DFT results

monoclinic Pb6Sn4SeS3Te6 (C2, no. 5) by GGA-PBE (remark: doubtful: it includes the strain energy of another functional's geometry) → enthalpy of mixing ΔH_mix from the Imm2 end members Pb3Sn2Se2Te3 and Pb3Sn2S2Te3 0.535 meV atom⁻¹